When Ir₂K₄Na₂O₇ (C2/m) is calculated with r²SCAN, the largest site-resolved magnetic moment is 1.03 μ_B, the saturation magnetisation μ_0M_s is 0.00 T and the energetic preference for ferromagnetism over the lowest-lying alternative ordering is -122 meV per magnetic atom. When BaCuF₂ (Fm-3m) is calculated with PBE, the largest site-resolved magnetic moment is 0.32 μ_B, the saturation magnetisation μ_0M_s is 0.00 T, the absolute DOS spin polarization at E_F is 0.0 % and the energetic preference for ferromagnetism over the lowest-lying alternative ordering is -14 meV per magnetic atom. When F₃RbV (P6₃/mmc) is calculated with PBE, the largest site-resolved magnetic moment is 2.00 μ_B, the saturation magnetisation μ_0M_s is 0.00 T and the energetic preference for ferromagnetism over the lowest-lying alternative ordering is -229.7 meV per magnetic atom. When C₂NbPu (I4₁/amd) is calculated with r²SCAN, the largest site-resolved magnetic moment is 3.71 μ_B, the saturation magnetisation μ_0M_s is 0.00 T, the absolute DOS spin polarization at E_F is 0.0 % and the energetic preference for ferromagnetism over the lowest-lying alternative ordering is -87 meV per magnetic atom. When Al₄GdLu₂Sc (P4/mmm) is calculated with r²SCAN, the largest site-resolved magnetic moment is 7.28 μ_B, the saturation magnetisation μ_0M_s is 0.49 T, the absolute DOS spin polarization at E_F is 15 % and the energetic preference for ferromagnetism over the lowest-lying alternative ordering is 2.3 meV per magnetic atom. When CaMnSb₂Sr (Cc) is calculated with r²SCAN, the largest site-resolved magnetic moment is 4.12 μ_B, the saturation magnetisation μ_0M_s is 0.00 T and the energetic preference for ferromagnetism over the lowest-lying alternative ordering is -86 meV per magnetic atom. When Li2TcBr6 (C2/m) is calculated with r²SCAN+rVV10, the largest site-resolved magnetic moment is 1.97 μ_B, the saturation magnetisation μ_0M_s is 0.00 T, the absolute DOS spin polarization at E_F is 0.0 % and the energetic preference for ferromagnetism over the lowest-lying alternative ordering is -5.5 meV per magnetic atom. When Br₃Ca₂Cl₃V (P2/m) is calculated with PBE, the largest site-resolved magnetic moment is 2.45 μ_B, the saturation magnetisation μ_0M_s is 0.12 T and the energetic preference for ferromagnetism over the lowest-lying alternative ordering is 0.0 meV per magnetic atom. We ran PBE on FeCoSb4 (C2/m) and found that its largest site-resolved magnetic moment is 0.99 μ_B, its saturation magnetisation μ_0M_s is 0.00 T, its absolute DOS spin polarization at E_F is 0.0 % and its energetic preference for ferromagnetism over the lowest-lying alternative ordering is -3 meV per magnetic atom. When Ce₆Ni₆P₁₇ (I-43m) is calculated with r²SCAN (remark: the magnetic order is undecided), the largest site-resolved magnetic moment is 0.91 μ_B, the saturation magnetisation μ_0M_s is 0.04 T and the absolute DOS spin polarization at E_F is 9 %. When Ba₂CrO₆W (Fm-3m) is calculated with r²SCAN, the largest site-resolved magnetic moment is 2.21 μ_B, the saturation magnetisation μ_0M_s is 0.18 T, the absolute DOS spin polarization at E_F is 100 % and the energetic preference for ferromagnetism over the lowest-lying alternative ordering is 196.5 meV per magnetic atom. When Ca₂Fe₃O₇ (P-1) is calculated with r²SCAN+U, the largest site-resolved magnetic moment is 3.89 μ_B, the saturation magnetisation μ_0M_s is 0.00 T and the energetic preference for ferromagnetism over the lowest-lying alternative ordering is -56 meV per magnetic atom. When potassium chromate(V) (I-42m) is calculated with r²SCAN, the largest site-resolved magnetic moment is 0.75 μ_B, the saturation magnetisation μ_0M_s is 0.00 T and the energetic preference for ferromagnetism over the lowest-lying alternative ordering is -1 meV per magnetic atom. When GdAuAl4Ge2 (R-3m) is calculated with r²SCAN (remark: the magnetic order is undecided), the largest site-resolved magnetic moment is 7.07 μ_B, the saturation magnetisation μ_0M_s is 0.52 T, the absolute DOS spin polarization at E_F is 6 % and the energetic preference for ferromagnetism over the lowest-lying alternative ordering is 1 meV per magnetic atom. When Br₂Na₃Ni₅O₁₀ (Cm) is calculated with r²SCAN+rVV10, the largest site-resolved magnetic moment is 0.79 μ_B, the saturation magnetisation μ_0M_s is 0.00 T and the energetic preference for ferromagnetism over the lowest-lying alternative ordering is -2 meV per magnetic atom. We ran r²SCAN on CaF₅U (P2₁2₁2₁) (remark: the magnetic order is undecided) and found that its largest site-resolved magnetic moment is 2.53 μ_B and its saturation magnetisation μ_0M_s is 0.35 T. When BeO₃Re (R-3c) is calculated with r²SCAN, the largest site-resolved magnetic moment is 1.36 μ_B, the saturation magnetisation μ_0M_s is 0.00 T and the energetic preference for ferromagnetism over the lowest-lying alternative ordering is -230.5 meV per magnetic atom. When Fe₂Ge₂Mn (Pmma) is calculated with r²SCAN, the largest site-resolved magnetic moment is 3.51 μ_B, the saturation magnetisation μ_0M_s is 0.00 T, the absolute DOS spin polarization at E_F is 0.0 % and the energetic preference for ferromagnetism over the lowest-lying alternative ordering is -27.6 meV per magnetic atom. We ran r²SCAN on NaFeN2 (I-42d) and found that its largest site-resolved magnetic moment is 0.76 μ_B, its saturation magnetisation μ_0M_s is 0.00 T, its absolute DOS spin polarization at E_F is 0.0 % and its energetic preference for ferromagnetism over the lowest-lying alternative ordering is -19.8 meV per magnetic atom. When MnO₂Rb (Cmcm) is calculated with r²SCAN+U+rVV10, the largest site-resolved magnetic moment is 3.35 μ_B, the saturation magnetisation μ_0M_s is 0.00 T and the energetic preference for ferromagnetism over the lowest-lying alternative ordering is -38 meV per magnetic atom. We ran r²SCAN+rVV10 on KMn2P2 (I4/mmm) and found that its largest site-resolved magnetic moment is 3.43 μ_B, its saturation magnetisation μ_0M_s is 0.00 T, its absolute DOS spin polarization at E_F is 0.0 % and its energetic preference for ferromagnetism over the lowest-lying alternative ordering is -312 meV per magnetic atom. We ran r²SCAN on GdN₄NbTi (I2₁2₁2₁) and found that its largest site-resolved magnetic moment is 6.85 μ_B, its saturation magnetisation μ_0M_s is 0.00 T and its energetic preference for ferromagnetism over the lowest-lying alternative ordering is -1 meV per magnetic atom. We ran PBE on As₂Cs₅Mn₆Sb₄ (I4/mmm) and found that its largest site-resolved magnetic moment is 3.62 μ_B, its saturation magnetisation μ_0M_s is 0.00 T, its absolute DOS spin polarization at E_F is 0.0 % and its energetic preference for ferromagnetism over the lowest-lying alternative ordering is -283 meV per magnetic atom. We ran r²SCAN on La₂O₆TiV (P2₁/c) and found that its largest site-resolved magnetic moment is 1.89 μ_B, its saturation magnetisation μ_0M_s is 0.00 T and its energetic preference for ferromagnetism over the lowest-lying alternative ordering is -40.6 meV per magnetic atom. We ran PBE on Mn(TeO3)2 (P21/c) and found that its largest site-resolved magnetic moment is 2.39 μ_B, its saturation magnetisation μ_0M_s is 0.00 T and its energetic preference for ferromagnetism over the lowest-lying alternative ordering is -3 meV per magnetic atom. When FeLi₂N₂ (Ibam) is calculated with r²SCAN+rVV10, the largest site-resolved magnetic moment is 2.29 μ_B, the saturation magnetisation μ_0M_s is 0.00 T and the energetic preference for ferromagnetism over the lowest-lying alternative ordering is -234 meV per magnetic atom. When Li2FeAlO4 (Pmn21) is calculated with r²SCAN, the largest site-resolved magnetic moment is 3.71 μ_B, the saturation magnetisation μ_0M_s is 0.00 T and the energetic preference for ferromagnetism over the lowest-lying alternative ordering is -7 meV per magnetic atom. When Cr2PaWO8 (P2) is calculated with r²SCAN, the largest site-resolved magnetic moment is 2.39 μ_B, the saturation magnetisation μ_0M_s is 0.00 T and the energetic preference for ferromagnetism over the lowest-lying alternative ordering is -10 meV per magnetic atom. We ran r²SCAN+U on CeCs₂I₆Sr (C2/m) (remark: the magnetic order is undecided) and found that its largest site-resolved magnetic moment is 1.66 μ_B, its saturation magnetisation μ_0M_s is 0.05 T, its absolute DOS spin polarization at E_F is 100 % and its energetic preference for ferromagnetism over the lowest-lying alternative ordering is 3 meV per magnetic atom. When CrO₂Sr (P4/mmm) is calculated with r²SCAN, the largest site-resolved magnetic moment is 2.73 μ_B, the saturation magnetisation μ_0M_s is 0.00 T and the energetic preference for ferromagnetism over the lowest-lying alternative ordering is -331 meV per magnetic atom. We ran r²SCAN on CuMn₅Na₄O₁₀ (C2/m) and found that its largest site-resolved magnetic moment is 3.30 μ_B, its saturation magnetisation μ_0M_s is 0.00 T and its energetic preference for ferromagnetism over the lowest-lying alternative ordering is -69 meV per magnetic atom. When CuNiS₆ (P2₁2₁2) is calculated with r²SCAN+rVV10, the largest site-resolved magnetic moment is 0.84 μ_B, the saturation magnetisation μ_0M_s is 0.00 T, the absolute DOS spin polarization at E_F is 0.0 % and the energetic preference for ferromagnetism over the lowest-lying alternative ordering is -4 meV per magnetic atom.